Simulation summary

## Eu2NbVO6 (P2_1/c)
r2SCAN+U results
minimum niobium–oxygen bond distance d_min: 1.99 Å
minimum vanadium–oxygen bond distance d_min: 2.05 Å
minimum europium–oxygen bond distance d_min: 2.44 Å

## CoNiCuGa (F-43m)
r2SCAN results
C11: 193 GPa
C12: 154 GPa
C44: 129 GPa